Computed values

According to rev-vdW-DF2, the band of the Si-O stretch of OH bonded to Si (mixed with the Si-O stretch of O bonded to Hf and Si; the higher in wavenumber of 2 such; one mode per cell) at the reacting site after the step O-H* + O-HfCl3* → (O)2HfCl2* + HCl (earlier: HfCl4 binds at O-H and loses Cl as HCl) on amorphous SiO₂ surface model (OH coverage = 4.1 nm⁻²) (lateral cell size 1.5 nm²) (remark: not checked against measurements; one small patch, and a learned potential made the glass; the product may have lower forms) has an IIR per cell (E ⊥ surface) of 46 km/mol.